Computed values

Task: estimate the ωB97M-V/SMD//B3LYP-D4 result for the splitting of the Si–Br bond in Si(SiH3)3–Br (a cluster mimicking Si after halogen-based etching) on reaction with HF under aqueous conditions (associative attack at 1 molar etchant, with 2 more water molecules included explicitly) (remark: this method missed its lab check).
Answer: gas-phase electronic contribution to the activation free energy at 25 °C 59.0 kJ/mol, solvation part of ΔG_act (continuum model, T = 25 °C) -78.8 kJ/mol, contribution of the zero-point energy change to the free energy of activation at 25 °C 10.8 kJ/mol, thermal enthalpy contribution to the Gibbs free energy of activation at 25 °C -2.0 kJ/mol and entropy correction (-TΔS) to the Gibbs activation energy at 25 °C 54.8 kJ/mol

Q: What does ωB97M-V/SMD//B3LYP-D4 give for the aqueous oxidation of the Si-Si bond of Si(SiH3)2(OH)-SiH3 (a cluster model of silicon) by H2O2 (no further explicit waters, etchant at 1 mol/L, one-step oxidation) (remark: this method missed its lab check; a closed shell was kept, though an open one is lower; probably too high, as this functional overestimates saddles with a long O-O bond)?
A: The gas-phase electronic contribution to the activation free energy at 25 °C is 97.4 kJ/mol, the solvation part of ΔG_act (continuum model, T = 25 °C) is 10.4 kJ/mol, the contribution of the zero-point energy change to the free energy of activation at 25 °C is 1.0 kJ/mol, the thermal enthalpy contribution to the Gibbs free energy of activation at 25 °C is -0.1 kJ/mol and the entropy correction (-TΔS) to the Gibbs activation energy at 25 °C is 42.1 kJ/mol.

Task: estimate the ωB97M-V/SMD//B3LYP-D4 result for B–F bond cleavage in [B(OH)2F-F]⁻ by OH⁻ in aqueous solution (with 3 extra water molecules treated explicitly, 1 mol L⁻¹ etchant, via a dissociative pathway) (remark: this method missed its lab check; continuum solvation is poor at so high a charge).
Answer: gas-phase electronic contribution to the activation free energy at 25 °C 238.2 kJ/mol, solvation part of ΔG_act (continuum model, T = 25 °C) -234.0 kJ/mol, contribution of the zero-point energy change to the free energy of activation at 25 °C 15.1 kJ/mol, thermal enthalpy contribution to the Gibbs free energy of activation at 25 °C -6.1 kJ/mol and entropy correction (-TΔS) to the Gibbs activation energy at 25 °C 63.8 kJ/mol

Task: estimate the ωB97M-V/SMD//B3LYP-D4 result for Ge–Ge oxidation by H2O2(aq) in the GeH2(GeH3)-GeH3 cluster model of Ge (concerted oxidation with 3 additional explicit waters, etchant concentration 1 mol L⁻¹) (remark: this method missed its lab check; B3LYP-D4 and ωB97M-V disagree, so the saddle may be misplaced; probably too high, as this functional overestimates saddles with a long O-O bond; ωB97M-V's barriers for Ge and SiGe are far above those from measured etch rates).
Answer: gas-phase electronic contribution to the activation free energy at 25 °C 81.2 kJ/mol, solvation part of ΔG_act (continuum model, T = 25 °C) 50.9 kJ/mol, contribution of the zero-point energy change to the free energy of activation at 25 °C -2.9 kJ/mol, thermal enthalpy contribution to the Gibbs free energy of activation at 25 °C 1.7 kJ/mol and entropy correction (-TΔS) to the Gibbs activation energy at 25 °C 48.6 kJ/mol

Task: estimate the ωB97M-V/SMD//B3LYP-D4 result for the cleavage of the Si–Si bond in the Si cluster model Si(OH)3-SiH3 by aqueous HF2⁻ (associative attack at 1 molar etchant, with 2 more water molecules included explicitly) (remark: this method missed its lab check).
Answer: gas-phase electronic contribution to the activation free energy at 25 °C -96.6 kJ/mol, solvation part of ΔG_act (continuum model, T = 25 °C) 95.8 kJ/mol, contribution of the zero-point energy change to the free energy of activation at 25 °C 5.6 kJ/mol, thermal enthalpy contribution to the Gibbs free energy of activation at 25 °C 2.3 kJ/mol and entropy correction (-TΔS) to the Gibbs activation energy at 25 °C 42.2 kJ/mol

Task: estimate the ωB97M-V/SMD//B3LYP-D4 result for aqueous-phase scission of the titanium–oxygen bond in Ti(OH)2F-OTi(OH)3 (a molecular model for TiO2) by H2O2 (whose oxygen–oxygen bond stays intact) (3 additional explicit waters, etchant concentration 1 mol/L, via initial coordination of the entering group to the metal) (remark: this method missed its lab check; the metal has fewer neighbors than in many solids, so may react far more easily than its film; the metal may hold too few waters; ωB97M-V's barriers on metals are below measured ones; forms with a further bridge, which can be much lower, were left out).
Answer: gas-phase electronic contribution to the activation free energy at 25 °C 81.5 kJ/mol, solvation part of ΔG_act (continuum model, T = 25 °C) -34.2 kJ/mol, contribution of the zero-point energy change to the free energy of activation at 25 °C -7.7 kJ/mol, thermal enthalpy contribution to the Gibbs free energy of activation at 25 °C -2.7 kJ/mol and entropy correction (-TΔS) to the Gibbs activation energy at 25 °C 5.0 kJ/mol

Task: estimate the ωB97M-V/SMD//B3LYP-D4 result for the aqueous cleavage of the Si-N bond of Si(NHSiH3)2(OH)-NHSiH3 (a cluster model of silicon nitride) by water (helped by H2PO4⁻) (3 further explicit waters, etchant at 1 mol/L, associative path) (remark: this method missed its lab check; ωB97M-V's Si-N barriers are far below those from measured etch rates).
Answer: gas-phase electronic contribution to the activation free energy at 25 °C -13.7 kJ/mol, solvation part of ΔG_act (continuum model, T = 25 °C) 23.6 kJ/mol, contribution of the zero-point energy change to the free energy of activation at 25 °C 9.5 kJ/mol, thermal enthalpy contribution to the Gibbs free energy of activation at 25 °C -0.5 kJ/mol and entropy correction (-TΔS) to the Gibbs activation energy at 25 °C 57.0 kJ/mol

Q: What does ωB97M-V/SMD//B3LYP-D4 give for aqueous-phase scission of the hafnium–oxygen bond in Hf(OH)3-OHf(OH)3 (a molecular model for HfO2) by HF (3 additional explicit waters, etchant concentration 1 mol/L, via initial coordination of the entering group to the metal) (remark: this method missed its lab check; the metal has fewer neighbors than in many solids, so may react far more easily than its film; the metal may hold too few waters; ωB97M-V's barriers on metals are below measured ones; forms with a further bridge, which can be much lower, were left out)?
A: The gas-phase electronic contribution to the activation free energy at 25 °C is 94.0 kJ/mol, the solvation part of ΔG_act (continuum model, T = 25 °C) is -38.6 kJ/mol, the contribution of the zero-point energy change to the free energy of activation at 25 °C is -1.0 kJ/mol, the thermal enthalpy contribution to the Gibbs free energy of activation at 25 °C is -3.7 kJ/mol and the entropy correction (-TΔS) to the Gibbs activation energy at 25 °C is 7.5 kJ/mol.

Task: estimate the ωB97M-V/SMD//B3LYP-D4 result for the aqueous-phase reaction of HF2⁻ and NH4⁺ with the silicon cluster model Si(SiH3)F2-SiH3 that breaks the Si–Si bond (3 more waters included explicitly, 1 mol dm⁻³ etchant with its components already associated, proceeds associatively) (remark: this method missed its lab check; rough, as its top isn't a saddle; B3LYP-D4 and ωB97M-V disagree, so the saddle may be misplaced).
Answer: gas-phase electronic contribution to the activation free energy at 25 °C 41.3 kJ/mol, solvation part of ΔG_act (continuum model, T = 25 °C) -21.9 kJ/mol, contribution of the zero-point energy change to the free energy of activation at 25 °C -3.4 kJ/mol, thermal enthalpy contribution to the Gibbs free energy of activation at 25 °C 4.3 kJ/mol and entropy correction (-TΔS) to the Gibbs activation energy at 25 °C 42.6 kJ/mol

Task: estimate the ωB97M-V/SMD//B3LYP-D4 result for the breaking of the In-O bond by HF(aq) in indium silicate modeled as the cluster In(OH)2(H2O)-OSi(OH)3 (3 additional explicit waters, etchant concentration 1 mol/L, via initial coordination of the entering group to the metal) (remark: this method missed its lab check; the metal has fewer neighbors than in many solids, so may react far more easily than its film; the metal may hold too few waters; ωB97M-V's barriers on metals are below measured ones; forms with a further bridge, which can be much lower, were left out).
Answer: gas-phase electronic contribution to the activation free energy at 25 °C -1.0 kJ/mol, solvation part of ΔG_act (continuum model, T = 25 °C) 35.6 kJ/mol, contribution of the zero-point energy change to the free energy of activation at 25 °C -1.9 kJ/mol, thermal enthalpy contribution to the Gibbs free energy of activation at 25 °C -4.1 kJ/mol and entropy correction (-TΔS) to the Gibbs activation energy at 25 °C 8.6 kJ/mol

Task: estimate the ωB97M-V/SMD//B3LYP-D4 result for Hf–N bond scission in Hf(OH)3-NHHf(OH)3 (oxidized Hf nitride surface cluster) by aqueous H2O2 with retention of the O–O bond (3 additional explicit waters, etchant concentration 1 mol/L, via initial coordination of the entering group to the metal) (remark: this method missed its lab check; the metal has fewer neighbors than in many solids, so may react far more easily than its film; the metal may hold too few waters; ωB97M-V's barriers on metals are below measured ones; forms with a further bridge, which can be much lower, were left out).
Answer: gas-phase electronic contribution to the activation free energy at 25 °C 90.2 kJ/mol, solvation part of ΔG_act (continuum model, T = 25 °C) -30.0 kJ/mol, contribution of the zero-point energy change to the free energy of activation at 25 °C 1.6 kJ/mol, thermal enthalpy contribution to the Gibbs free energy of activation at 25 °C -0.9 kJ/mol and entropy correction (-TΔS) to the Gibbs activation energy at 25 °C 0.7 kJ/mol

Task: estimate the ωB97M-V/SMD//B3LYP-D4 result for Si–Ge bond cleavage in Si(GeH3)(OH)2-GeH3 (SiGe cluster model) by HF with acetic acid in aqueous solution (3 more waters included explicitly, 1 mol dm⁻³ etchant with its components already associated, proceeds associatively) (remark: this method missed its lab check; ωB97M-V's barriers for Ge and SiGe are far above those from measured etch rates).
Answer: gas-phase electronic contribution to the activation free energy at 25 °C 12.5 kJ/mol, solvation part of ΔG_act (continuum model, T = 25 °C) -26.3 kJ/mol, contribution of the zero-point energy change to the free energy of activation at 25 °C 8.7 kJ/mol, thermal enthalpy contribution to the Gibbs free energy of activation at 25 °C -1.2 kJ/mol and entropy correction (-TΔS) to the Gibbs activation energy at 25 °C 58.3 kJ/mol

Task: estimate the ωB97M-V/SMD//B3LYP-D4 result for the aqueous cleavage of the Si-N bond of SiF3-N(SiH3)2 (a cluster model of silicon nitride) by HO2⁻ (keeping its O-O bond) (associative attack at 1 molar etchant, with 3 more water molecules included explicitly) (remark: this method missed its lab check; ωB97M-V's Si-N barriers are far below those from measured etch rates).
Answer: gas-phase electronic contribution to the activation free energy at 25 °C 167.2 kJ/mol, solvation part of ΔG_act (continuum model, T = 25 °C) -82.3 kJ/mol, contribution of the zero-point energy change to the free energy of activation at 25 °C -13.8 kJ/mol, thermal enthalpy contribution to the Gibbs free energy of activation at 25 °C -6.0 kJ/mol and entropy correction (-TΔS) to the Gibbs activation energy at 25 °C 14.0 kJ/mol

Task: estimate the ωB97M-V/SMD//B3LYP-D4 result for H3PO4 attack on cluster-modeled low-k organosilicate (Si(CH3)2(OH)-OSiH3) in water with Si-O bond rupture (microsolvated by 3 additional H2O, c(etchant) = 1 mol/L, direct path without an adduct) (remark: this method missed its lab check).
Answer: gas-phase electronic contribution to the activation free energy at 25 °C -38.8 kJ/mol, solvation part of ΔG_act (continuum model, T = 25 °C) 69.1 kJ/mol, contribution of the zero-point energy change to the free energy of activation at 25 °C 6.4 kJ/mol, thermal enthalpy contribution to the Gibbs free energy of activation at 25 °C -4.9 kJ/mol and entropy correction (-TΔS) to the Gibbs activation energy at 25 °C 65.9 kJ/mol

Task: estimate the ωB97M-V/SMD//B3LYP-D4 result for Si–O bond cleavage by aqueous OH⁻ in the low-k organosilicate cluster model Si(OSiH3)(CH3)2-OSiH3 (associative attack at 1 molar etchant, with 3 more water molecules included explicitly) (remark: this method missed its lab check).
Answer: gas-phase electronic contribution to the activation free energy at 25 °C -77.8 kJ/mol, solvation part of ΔG_act (continuum model, T = 25 °C) 67.3 kJ/mol, contribution of the zero-point energy change to the free energy of activation at 25 °C 14.5 kJ/mol, thermal enthalpy contribution to the Gibbs free energy of activation at 25 °C -4.5 kJ/mol and entropy correction (-TΔS) to the Gibbs activation energy at 25 °C 63.5 kJ/mol

Task: estimate the ωB97M-V/SMD//B3LYP-D4 result for the aqueous cleavage of the Si-H bond of SiH(SiH3)2-H (a cluster model of silicon) by water (helped by HF) (3 further explicit waters, etchant at 1 mol/L, associative path) (remark: this method missed its lab check).
Answer: gas-phase electronic contribution to the activation free energy at 25 °C 198.3 kJ/mol, solvation part of ΔG_act (continuum model, T = 25 °C) -113.3 kJ/mol, contribution of the zero-point energy change to the free energy of activation at 25 °C -1.4 kJ/mol, thermal enthalpy contribution to the Gibbs free energy of activation at 25 °C 0.1 kJ/mol and entropy correction (-TΔS) to the Gibbs activation energy at 25 °C 50.6 kJ/mol